Calculated properties

Within r2SCAN meta-GGA, GaAl2P2As (space group I-4m2) (+4.5% biaxial strain in the (001) plane, other dimensions held) is found to have a calculated bandgap energy of 1.63 eV.

rock-salt MgSe was studied in PBE0, where its calculated bandgap energy equals 3.32 eV. Measurements on MgSe (zinc blende, F-43m) find a band gap of 4.05 eV (300 K).

Within r2SCAN+rVV10, PtB2O4 (space group C2/c, No. 15) is found to have a calculated bandgap energy of 0.00 eV.

Within HSE06 hybrid DFT, the silver zinc aluminum sulfide AgZn2AlS4 (space group I-42m, No. 121) is found to have a calculated bandgap energy of 3.11 eV.

Within HSE06 hybrid DFT, Pb4GeCSn2 (space group R3m, No. 160) is found to have a calculated bandgap energy of 0.00 eV.

Within DFT (PBEsol), rock-salt SnTe (space group Fm-3m) (+1% biaxial strain in the (111) plane) is found to have a calculated bandgap energy of 0.00 eV. When unstrained SnTe (NaCl type, Fm-3m) is measured, the band gap is 0.3 eV.

RbMg3ZnPAs2 (space group Pmm2) was studied in SCAN0, where its calculated bandgap energy equals 2.70 eV.

Within GW (G0W0 from r2SCAN), K2Na2PbO4 (space group C2/m) is found to have a calculated bandgap energy of 2.29 eV.

LaLiBi2 intermetallic (space group P4/nmm, No. 129) (on the lattice of LaPdBi2) was studied in HSE06 hybrid DFT, where its calculated bandgap energy equals 0.00 eV.

Ti2Nb2CN3 (space group Pm, No. 6) (on the lattice of Nb2W2CN3) was studied in HSE06 hybrid DFT, where its calculated bandgap energy equals 0.00 eV.

SrClBr (space group P21/m, No. 11) was studied in r2SCAN meta-GGA, where its calculated bandgap energy equals 5.65 eV.

Within r2SCAN+D3(BJ), the lutetium nitride Lu2N (space group R-3m, No. 166) is found to have a calculated bandgap energy of 0.00 eV.

Within r2SCANh, Ba4CaTe5 (space group R-3m) is found to have a calculated bandgap energy of 2.36 eV.

Within DFT-LDA, the indium gallium telluride InGaTe2 (space group R-3m, No. 166) is found to have a calculated bandgap energy of 0.00 eV.

Within HSE06 hybrid DFT, CuAl2 (space group Cmcm) (on the lattice of RhAl2) is found to have a calculated bandgap energy of 0.00 eV. As measured, unstrained CuAl2 (CuAl2 type, I4/mcm) has a band gap of 0 eV (a metal, no gap).

Ni3Pd intermetallic (space group Pm-3m, No. 221) (on the lattice of Ni3Fe) was studied in HISS, where its calculated bandgap energy equals 0.00 eV.